First-principles data

rock salt AlN with Mg on 12.5% of the cation sites and Hf on 12.5% of the cation sites, stress-free, one quasi-random Al36Mg6Hf6N48 cell
functional: r2SCAN+rVV10
effective CN of N: 5.8
mean bond length at N sites: 2.068 angstrom

HfZrO4 in Cmmm, orthorhombic, Au on the Zr site
functional: r2SCAN with HSE06 band edges
zero-phonon line for hole capture in charge state -2: 2.79 eV
relaxation energy for hole capture in charge state -2: 1.04 eV
mean phonon energy ħω for hole capture at q = -2: 66 meV
Huang–Rhys factor (lower bound) for hole capture in the -2 charge state: 15.8
classical activation energy for non-radiative capture of a hole by the defect with charge -2: 0.74 eV
PL FWHM (300 K, hole capture, initial charge -2): 0.67 eV

InGaZnO4 in a low-density amorphous state at 5.24 g/cm³, O atom (neighbours Ga at 1.85 Å (which has 3 O), In at 2.05 Å (5 O), In at 2.15 Å (5 O); 2.79 Å from the defect) at an O vacancy (charge +1; the missing O was bonded to 1 Ga and 3 Zn; nearest metals Ga at 1.8 Å, Zn at 2.5 Å, Zn at 2.5 Å, Zn at 2.7 Å and Zn at 3.7 Å)
functional: r2SCAN meta-GGA
remark: not checked against measurements; a learned potential made the glass; this form is never the stable one in HSE06
¹⁷O isotropic hyperfine coupling constant: -67.4 MHz
smallest-magnitude principal value of the ¹⁷O hyperfine tensor: -53.8 MHz
¹⁷O hyperfine coupling A_yy (intermediate-magnitude principal value): -54.5 MHz
principal ¹⁷O hyperfine coupling constant of largest magnitude: -94.0 MHz

bare Mo(110), MoOCl4 adsorbed on a full inhibitor layer of pyridine (bound by pyridine → C5H4N* + ½ H2; 4.6 per nm²), 1.54 nm² cell
functional: transition-state theory on optB88-vdW//r2SCAN+rVV10
remark: not checked against measurements; each molecule is taken to wait as the bound ion; the adsorbed precursor is ionized, so this holds only at about one per cell; with estimated vibrations
k_B T² d ln k_des/dT for molecular desorption at 400 °C: 2.53 eV
log10 of the molecular desorption rate constant in s⁻¹ at 250 °C: -7.9
log10 of the molecular desorption rate constant in s⁻¹ at 400 °C: -2.4
log10 of the molecular desorption rate constant in s⁻¹ at 550 °C: 1.0

amorphous In-Ga-Zn oxide (In:Ga:Zn = 5:1:6), O atom (bonded to 2 In and 2 Zn; 2.82 Å from the defect) at an O vacancy holding one H (charge +1; as H on metal; the missing O was bonded to 3 In; nearest metals In at 2.1 Å, In at 2.3 Å, In at 2.6 Å, In at 2.9 Å and In at 3.3 Å)
functional: r2SCAN meta-GGA
remark: not checked against measurements; a learned potential made the glass; without the cell's charged background, about 0.2 eV higher per unit of positive charge; with the core hole its sign may differ
O 1s BE shift (initial state only) vs. mean O BE of the defect-free film: 0.04 eV
O 1s BE shift (initial state only, same atom, defective minus pristine): 0.03 eV

α-Al2O3 in R-3c, Y on Al's site, charge +1, spin 1/2, about C1 symmetry, nucleus: Al with 5 O at 1.79 to 2.00 Å, 2.34 Å from the atom with the most spin
functional: DD-PBE0 on HSE06 geometries
remark: the isotropic part lacks core polarization
isotropic hyperfine parameter a for ²⁷Al: -18.0 MHz
axial hyperfine coupling constant b of ²⁷Al with A∥ = a + 2b: 0.37 MHz

CuAl2 in I4/mcm, tetragonal, one Cl atom captured by the Cu monovacancy, Cl adjacent to 4 Al and 2 Cu, one Al_Cu antisite formed by Al vacating its own site, E_f(vacancy) included, Cl source: HCl (releasing H2), reference state for removed Cu: pure element
functional: PBEsol on rescaled r2SCAN geometries
remark: not checked against measurements
solution energy E_sol excluding zero-point energy: 2.63 eV
dissolution energy with r2SCAN zero-point correction: 2.61 eV

the gas-phase dissociative electron attachment e⁻ + Pd(acac) → Pd⁻ + acac, acac: acetylacetonato
functional: ωB97M-V//ωB97X-D3(BJ)
remark: not checked against measurements
E_th (thermochemical, 0 K): 2.18 eV

a shorted capacitor of polar (Pca21) Hf0.5Zr0.5O2 (001) between W(110) electrodes, 8 cation planes thick, ordered alloy, at -1% biaxial strain, bcc W strained to fit the film, abrupt single-domain model, polarization counted from cubic fluorite
functional: r2SCAN+rVV10
remark: not checked against measurements
out-of-plane electric field in the film (negative when opposite to the polarization): 1.3 MV/cm

gas-phase reaction La(SH)3 → La(SH)2 + SH
functional: a collision-limit estimate on ωB97M-V//PBE0-D3(BJ)
remark: not checked against measurements
upper-bound log10 k(p→∞) at 200 °C, with k in s⁻¹: -26.1
upper-bound log10 k(p→∞) at 300 °C, with k in s⁻¹: -18.3
upper-bound log10 k(p→∞) at 400 °C, with k in s⁻¹: -12.9

pristine (010) facet of β-phase Ga2O3, surface Ga atom (bonded to 3 O, and to O of the adsorbate; 0.2 Å below the adsorbate-free surface's top heavy atom) beside reacted acetylacetone (enol) (split into C5H7O2 (on Ga) and H (on O)), adsorbed at an areal density of 0.73/nm²
functional: HSE06 ΔSCF on r2SCAN+rVV10 geometries
remark: its lab check passed, but had no case like this; the surface is metastable, as it has a lower form; its calibration, in a metal, may not carry over; other products may be lower
Ga 2p3/2 XPS peak position on a binding-energy scale zeroed at the adsorbate-free surface's vacuum level and calibrated with one measured line: 1123.07 eV

amorphous HfO2 with 6.7 OH per nm², recoil ejection of OH from the surface, OH launched as a whole with 6.675 eV along the outward normal, its O having 1 bond to surface Hf and lying 0.54 Å below the outermost atom, 1.19 nm² surface cell, T = 0 K, single trajectory
functional: r2SCAN molecular dynamics
remark: a learned potential made the glass
z(6.35 fs) − z(0) for OH: 0.54 angstrom
z(13.46 fs) − z(0) for OH: 1.07 angstrom
z(20.19 fs) − z(0) for OH: 1.50 angstrom
z(29.11 fs) − z(0) for OH: 2.01 angstrom
z(39.61 fs) − z(0) for OH: 2.52 angstrom
z(51.61 fs) − z(0) for OH: 3.03 angstrom

gaseous Rh(NMe2)3, name: tris(dimethylamido)rhodium
functional: ωB97M-V//ωB97X-D3(BJ)
multiplicity of the electronic ground state: 1

borophosphosilicate glass with three B and two P to 14 Si (modelled as Si28B6P4O75), reaction P-O + NH3 → P-NH2 + H-O of one molecule with one P-O bond, at one 1.57 Å bond picked as typical, with the attacked P bonded to 4 O, and the leaving O to 1 P and 1 Si at an angle of 138° to the bond
functional: PBE0-D3(BJ) on r2SCAN+rVV10 geometries
remark: the same calculation in r2SCAN+rVV10 missed its lab check on reaction energies; the glass is a bond-switching model
ΔE_r with respect to the isolated gas molecule and the empty glass host (exothermic if < 0): 0.36 eV

4H-SiC, I on the C site, substitutional site 2b, coordination number 4 with Si ligands, mean bond length at the site 1.88 Å
functional: r2SCAN meta-GGA
remark: this charge state isn't settled
net atomic charge of I from Bader analysis, defect charge state +3: -0.85 e
net atomic charge of I from Bader analysis, defect charge state 0: -0.76 e
net atomic charge of I from Bader analysis, defect charge state -1: -0.75 e

electron-impact cracking of LaF2 gas to LaF⁺ + F + 2e⁻
functional: B2GP-PLYP-D3(BJ)//ωB97X-D3(BJ)
remark: not checked against measurements
E_th (thermochemical, 0 K): 12.20 eV